Simulation summary

In the lab, BaWO4 (I41/a) shows a formation enthalpy of -402 kcal/mol, or -2.91 eV/atom (298 K). We ran rMS-RPBEl on tetragonal barium tungstate and found that its formation energy is -2.50 eV/atom.

We ran BEEF-vdW on CaLaInSn in F-43m and found that its formation energy is -0.56 eV/atom.

We ran PBEsol on Sc2O2Te in P-3m1 and found that its formation energy is -2.79 eV/atom.

We ran PET-MAD-S 1.6 (machine-learned potential) on ScAlF6 in R-3 and found that its formation energy is -4.08 eV/atom.

When tetragonal scheelite bismuth vanadate is calculated with HSE06, the formation energy is -1.95 eV/atom.

When AgGaSeTe in Cc is calculated with MACE-MPA-0 (machine-learned potential), the formation energy is -0.39 eV/atom.

When HfMoTi2N4 in Pmm2 is calculated with optB86b-vdW, the formation energy is -1.54 eV/atom.

When LaSc2F3At6 in Cm is calculated with HSE06+D3(BJ), the formation energy is -2.35 eV/atom.

We ran HSE06 on Ag5Cu in Pmmm and found that its formation energy is 0.04 eV/atom.

When ScRhPt2 in P4/mmm is calculated with r2SCAN+rVV10, the formation energy is -0.99 eV/atom.

We ran PBEsol on PtAg3 in C2/m and found that its formation energy is 0.00 eV/atom.

When ZrMoN2 in P-6 is calculated with r2SCAN-L, the formation energy is -1.15 eV/atom.

When Sn2STeSe2 in Cm is calculated with optPBE-vdW, the formation energy is -0.23 eV/atom.

When Ni3Sb (δ, Pmmn) is measured, the formation enthalpy is -0.195 eV/atom. We ran LDA on Ni3Sb in Pm-3m and found that its formation energy is -0.19 eV/atom.

When BaSrBi2O2Se3 in Cm is calculated with PBEsol, the formation energy is -1.55 eV/atom.

When ReMoS3Te in P3m1 is calculated with rVV10, the formation energy is -0.49 eV/atom.

When ZrGe2C3 in Imm2 is calculated with PBEsol, the formation energy is 0.36 eV/atom.

When MgZn3Te4 in R3m is calculated with MACE-MPA-0+D3(BJ) (machine-learned potential), the formation energy is -0.48 eV/atom.

When YInSe2 in R-3m is calculated with r2SCAN, the formation energy is -1.52 eV/atom.

When KInCl4 in I-4 is calculated with MS2 (remark: doubtful: it includes the strain energy of another functional's geometry), the formation energy is -1.51 eV/atom.

When CsKAsH in P3m1 is calculated with LDA (remark: doubtful: it relaxed to a cell whose proportions differ from the given one's by over 8%), the formation energy is -0.49 eV/atom.

When MgCdZnO3 in R3m is calculated with r2SCAN, the formation energy is -1.85 eV/atom.

When AgPdCuSn in I-4m2 is calculated with LDA, the formation energy is -0.17 eV/atom.

We ran PBEsol+SOC on Na3Ag2AuC6 in C2/m (remark: doubtful: it includes the strain energy of another functional's geometry) and found that its formation energy is 0.43 eV/atom.